{"compound": "BaF5ISn2", "space_group": "Pmma", "method": "DFT-r2SCAN", "calculated band gap volume deformation potential [eV]": 2.53, "calculated aV (lowest direct gap) [eV]": 2.53}
{"compound": "SrEuNiO2Br2", "space_group": "I4mm", "method": "r2SCAN+U", "calculated band gap volume deformation potential [eV]": -0.53, "calculated aV (lowest direct gap) [eV]": -0.39, "relative change in magnetic moment per unit volumetric strain, (dM/M)/(dV/V)": -0.01}
{"compound": "AgF7Ru", "space_group": "P21/c", "method": "DFT-r2SCAN", "calculated band gap volume deformation potential [eV]": 0.15, "calculated aV (lowest direct gap) [eV]": 0.15, "relative change in magnetic moment per unit volumetric strain, (dM/M)/(dV/V)": -0.01}
{"compound": "Sc7Cl10", "space_group": "C2/m", "method": "DFT-r2SCAN", "calculated band gap volume deformation potential [eV]": 0.00, "calculated aV (lowest direct gap) [eV]": -0.04, "relative change in magnetic moment per unit volumetric strain, (dM/M)/(dV/V)": 0.35}